Computed values

Calculations on monoclinic La4RuAg2 (No. 12) with r²SCAN yield an average volume per atom of 29.9 Å3/atom.
With r²SCAN, we obtain for tetragonal AgGa8Al5 (No. 82) an ε_1 at 633 nm of -31 and an imaginary permittivity ε″ at 633 nm of 41.
Calculations on hexagonal Nb3Rh2In3 (No. 189) with r²SCAN yield a maximum ρλ over the transport axes of 29.7 ×10⁻¹⁶ Ω m².
With r²SCAN, we obtain for tetragonal BaCo2GeAs (No. 107) a maximum ρλ over the transport axes of 76.5 ×10⁻¹⁶ Ω m².
Calculations on tetragonal ZrCuGa5 (No. 123) with r²SCAN yield a width of the hyperbolic frequency range of 0.00 eV and an average imaginary part of the interband relative permittivity (800–2500 nm) of 49.
Calculations on monoclinic KRaVS4 (No. 11) with r²SCAN with spin–orbit coupling yield a magnitude of the valence-band spin splitting of 0.00 meV, a valence-band spin-splitting coefficient α of 0.00 eV Å, a magnitude of the conduction-band spin splitting of 0.00 meV and a linear spin-splitting coefficient of the conduction band of 0.00 eV Å.
Calculations on La2MgMnO6 (C2/m) with r²SCAN+U yield a shear modulus G of 62.8 GPa, a modulus of elasticity in tension of 167 GPa, a transverse contraction ratio of 0.33, a crystal density of 6.45 g/cm3, a hydrostatic bulk modulus of 166 GPa and a Ranganathan–Ostoja-Starzewski anisotropy index of 4.5.
With r²SCAN, we obtain for Y2ScPtGa3Ge2 (Amm2) a nearest-neighbour bond length d(Pt–Ga) of 2.61 Å, a nearest-neighbour bond length d(Ga–Ge) of 2.69 Å, a nearest-neighbour bond length d(Sc–Pt) of 2.73 Å and a nearest-neighbour bond length d(Y–Pt) of 2.93 Å.
Calculations on tetragonal CoPd9Pt2 (No. 123) with r²SCAN yield a Drude plasma frequency of 5.19 eV, a v_F,rms of 3.78 ×10⁵ m/s, a product of electrical resistivity ρ and carrier mean free path λ of 9.14 ×10⁻¹⁶ Ω m², a minimum plasma frequency of 4.63 eV, a largest principal value of ω_p of 5.45 eV and a ρ × λ (best axis) of 8.20 ×10⁻¹⁶ Ω m².
With r²SCAN+rVV10, we obtain for Si2HI (P21) an electron effective mass along b of 0.12 m₀, an electron effective mass along [100] of 1.2 m₀ and an electron effective mass perpendicular to the ab plane of 17 m₀.
Calculations on tetragonal La4UN5 (No. 79) with r²SCAN yield an average volume per atom of 17.5 Å3/atom.
Calculations on tetragonal LaMnRuAs2 (No. 119) with r²SCAN yield a net magnetization of 0.00 μ_B/atom.
Calculations on monoclinic Y6AuSe5 (No. 12) with r²SCAN yield a 44 component of the elastic stiffness tensor in Voigt notation of 59.9 GPa, a 55 component of the elastic stiffness tensor in Voigt notation of 59.0 GPa, a 66 component of the elastic stiffness tensor in Voigt notation of 44.1 GPa, a 15 component of the elastic stiffness tensor in Voigt notation of -19.9 GPa, a 25 component of the elastic stiffness tensor in Voigt notation of 20.2 GPa and a 35 component of the elastic stiffness tensor in Voigt notation of -0.9 GPa.
With r²SCAN, we obtain for Mg2In9Bi (P4/mmm) a maximum ρλ over the transport axes of 13.6 ×10⁻¹⁶ Ω m².
Calculations on tetragonal Al2TeS2 (No. 109) with r²SCAN with spin–orbit coupling yield a magnitude of the valence-band spin splitting of 70 meV, a magnitude of the conduction-band spin splitting of 12 meV and a linear spin-splitting coefficient of the conduction band of 0.33 eV Å.
With r²SCAN, we obtain for hexagonal Nb3PSe3 (No. 176) a reflectivity (450 nm) of 39 %, a reflectivity (550 nm) of 39 %, a reflectivity (633 nm) of 41 % and a reflectivity (650 nm) of 44 %.